Formula  Symmetry  Case  Functional  Remark  Surface energy [J/m²]
KLiO (110)  No. 64  12.8 Å slab  DFT (PBEsol)  -  0.5
Fe7Mn (010)  No. 65  5.9 Å slab  DFT (r2SCAN)  doubtful: the cell isn't fully relaxed  2.4
La2Sb (100)  No. 139  4.6 Å slab  PET-MAD-S 1.6 (machine-learned potential)  -  0.8
CuNbRu2Ta2 (110)  No. 99  8.5 Å slab  hybrid DFT (HSE06)  doubtful: it includes the strain energy of another functional's geometry  2.3
Al5IrNi2Rh2 (11-20)  No. 160  6.2 Å slab  hybrid DFT (HSE06)  doubtful: it includes the strain energy of another functional's geometry  1.9
As2MoSc6 (10-10)  No. 189  6.3 Å slab  r²SCAN+SOC  -  1.1
Cu3Ga6La2 (10-10)  No. 189  19.7 Å slab  r²SCAN+SOC  doubtful: it includes the strain energy of another functional's geometry  1.2
Ag2In (010)  No. 62  8.4 Å slab  MACE-MPA-0 (machine-learned potential)  -  0.7
B2HfNi2 (100)  No. 139  5.1 Å slab  hybrid DFT (HSE06)  doubtful: it includes the strain energy of another functional's geometry  3.2
BeSeTe2Zn2 (11-20)  No. 156  8.2 Å slab  hybrid DFT (HSE06)  -  0.3
AsCa2I (11-20)  No. 166  10.8 Å slab  r²SCAN+rVV10  -  0.9
Al2CoNi2Pt (110)  No. 99  4.0 Å slab  PBEsol+SOC  -  1.9